Computed values

RPBE gives grain boundary diffusion of P in bcc Mo along the Σ3(112)[1-10] symmetric tilt boundary (remark: the same calculation in r2SCAN missed its lab check) a segregation energy from its most stable site in bulk Mo (negative if bound) of -0.43 eV. DFT-r2SCAN gives Pd solute at the CSL-matched Mo(110)‖Ru(0001) interface (solute coverage 1 atom per 1.05 nm², 15:16 coincidence cell, 24.7° rotation, Ru strained 3% and 0.9%) (remark: not checked against measurements; an idealized interface, with no sites tried inside the Ru) a free-surface segregation energy from a substitutional site in bulk Mo (negative if bound) (solute on the Ru fracture surface) of -0.73 eV.